First-principles data

Crystal	Symmetry	Functional	Result
monoclinic hafnium carbide Hf6C5	C2/m	SevenNet-0 (machine-learned potential)	shear modulus (Hill average) 111.6 GPa; Young's modulus (Hill average) 283.9 GPa
monoclinic nickel palladium germanide Ni3PdGe4	Pm	SevenNet-0 (machine-learned potential)	shear modulus (Hill average) 27.68 GPa; Young's modulus (Hill average) 77.64 GPa; Poisson's ratio (Hill average) 0.403; longitudinal speed of sound in a polycrystal 4.534 km/s; transverse speed of sound in a polycrystal 1.829 km/s; elastic Debye temperature 253.6 K
rhombohedral indium gallium aluminum arsenide In3Ga3AlAs7	R3m	PET-MAD-S 1.6+D3(BJ) (machine-learned potential)	shear modulus (Hill average) 32.52 GPa; Young's modulus (Hill average) 82.98 GPa; elastic constant C11 109.1 GPa; elastic constant C12 39.48 GPa; elastic constant C13 33.51 GPa; elastic constant C33 124.7 GPa
trigonal gold indium telluride AuInTe2	P3m1	PET-OMat-S (machine-learned potential)	shear modulus (Hill average) 8.97 GPa; Young's modulus (Hill average) 24.76 GPa; elastic constant C11 61.09 GPa; elastic constant C12 41.59 GPa; elastic constant C13 15.05 GPa; elastic constant C33 53.34 GPa
tetragonal In7As6Sb	I-4m2	PET-OMAD-S (machine-learned potential)	shear modulus (Hill average) 23.74 GPa; Young's modulus (Hill average) 61.55 GPa; elastic constant C11 86.81 GPa; elastic constant C12 23.69 GPa; elastic constant C13 40.52 GPa; elastic constant C33 70.44 GPa
cubic GeSnO3	Pm-3m	LDA	shear modulus (Hill average) 79.93 GPa; Young's modulus (Hill average) 209.4 GPa; elastic constant C11 341.3 GPa; elastic constant C12 105.0 GPa; elastic constant C44 61.25 GPa
cubic Ta-Ga compound Ta3Ga	Pm-3n	PET-OMat-S (machine-learned potential)	shear modulus (Hill average) 44.79 GPa; Young's modulus (Hill average) 123.8 GPa; elastic constant C11 242.2 GPa; elastic constant C12 141.7 GPa; elastic constant C44 41.48 GPa; Poisson's ratio (Hill average) 0.382
tetragonal LiCs3BrICl2	P4/mmm	PET-OMat-S (machine-learned potential)	shear modulus (Hill average) 5.29 GPa; Young's modulus (Hill average) 13.75 GPa; elastic constant C11 21.90 GPa; elastic constant C12 3.15 GPa; elastic constant C13 5.66 GPa; elastic constant C33 31.95 GPa